compound & space group & method & V/N [A^3/atom] \\
\hline
BaIr2As2 & #15 & r2SCAN & 22.3 \\